First-principles data

- a-HfO2 slab with 6.7 surface OH per nm², reaction MoCl5 → MoCl4* + Cl* at a full inhibitor layer of ethanol (bound by EtOH + OH* → C2H5O* + H2O; 5.9 per nm²), 10 Pa gas pressure, 1.19 nm² cell: transition-state theory on HSE06-D3(BJ)//r2SCAN+rVV10 (remark: not checked against measurements; from a constrained structure, not a true saddle; its electronic state is in doubt; one patch of a glass that a learned potential made; with estimated vibrations) decadic logarithm of the rate coefficient in s⁻¹ for reaction out of the adsorbed state at 400 °C 3.3
- native oxide of tungsten, modeled as amorphous WO3 with 4.1 OH per nm², reaction Ru(tmm)(CO)3 → Ru(tmm)(CO)2* + CO (Ru(tmm)(CO)3 = tricarbonyl(trimethylenemethane)ruthenium) at a full inhibitor layer of butylphosphonic acid (bound by BuPO3H2 + OH* → PC4H10O3* + H2O; 1.4 per nm²), 10 Pa gas pressure, 1.46 nm² cell: transition-state theory on HSE06-D3(BJ)//r2SCAN+rVV10 (remark: not checked against measurements; an unconfirmed saddle; one patch of a glass that a learned potential made; with estimated vibrations) decadic logarithm of the rate coefficient in s⁻¹ for reaction out of the adsorbed state at 250 °C -3.8
- amorphous Si3N4 with 4.3 NH2 and 4.3 NH per nm², reaction N-H* + Ru(EtCp)(dmpd) → N-Ru(dmpd)* + EtCpH (Ru(EtCp)(dmpd) = (2,4-dimethylpentadienyl)(ethylcyclopentadienyl)ruthenium), 1.16 nm² cell, gas at 10 Pa: transition-state theory on HSE06-D3(BJ)//r2SCAN+rVV10 (remark: r2SCAN+rVV10 missed its lab check on sticking probabilities; crowded by its periodic images; its edge-sharing tetrahedra may be unusually reactive; one patch of a glass that a learned potential made; the slab has a lower form; with estimated vibrations) decadic logarithm of the rate coefficient in s⁻¹ for reaction out of the adsorbed state at 250 °C -9.1
- methylated amorphous SiO2 as a model for SiOCH, with 2.8 Si–CH3 nm⁻² and 1.4 OH nm⁻², reaction O-H* + Ru(PhEt)(Et-chd) → O-Ru(Et-chd)(PhEt·H)* (Ru(PhEt)(Et-chd) = (1-ethyl-1,4-cyclohexadiene)(ethylbenzene)ruthenium), 10 Pa gas pressure, 1.45 nm² cell: transition-state theory on HSE06-D3(BJ)//r2SCAN+rVV10 (remark: r2SCAN+rVV10 missed its lab check on sticking probabilities; a lower path may exist; one patch of a glass that a learned potential made; the slab may have a lower form; with estimated vibrations) decadic logarithm of the rate coefficient in s⁻¹ for reaction out of the adsorbed state at 250 °C -1.9